DFT results

[LAK on r2SCAN geometries] low-density a-InGaZnO4 model with ρ = 5.24 g·cm⁻³, Zn atom (bonded to 4 O; 2.70 Å from the defect) (the lower in coupling of 2 such) at interstitial H (charge +1; as a hydroxyl; nearest metals Zn at 2.7 Å, Zn at 2.7 Å, Zn at 2.7 Å, Zn at 3.5 Å and In at 3.8 Å) (remark: such values missed their lab check; a learned potential made the glass): electric quadrupole interaction constant C_Q(⁶⁷Zn) = -23.5 MHz